Calculated properties

When PaKN2 [R-3m] is calculated with r²SCAN, the V/N is 17.9 Å³/atom.
When I41/amd TiO2(112) on I4mm BaSrTi2O6(110) [perovskite (100)] is calculated with r²SCAN+rVV10 with HSE06 band edges, the valence band offset ΔE_v (positive if lower in BaSrTi2O6) is -0.292 eV and the conduction band offset ΔE_c (positive if lower in BaSrTi2O6) is -0.00490 eV.
When a CdS (11-20) (P63mc)/SiO2 (001) (I-42d) stack, fit 2 is calculated with r²SCAN+rVV10 with HSE06 band edges, the valence band offset ΔE_v (positive if lower in SiO2) is 2.67 eV and the conduction band offset ΔE_c (positive if lower in SiO2) is -2.96 eV.
When an AlGaN2 (110) (Pmc21) [wurtzite (10-10)]/SnSe (100) (Pnma) stack is calculated with r²SCAN+rVV10 with HSE06 band edges, the valence band offset ΔE_v (positive if lower in SnSe) is -2.01 eV and the conduction band offset ΔE_c (positive if lower in SnSe) is 1.39 eV.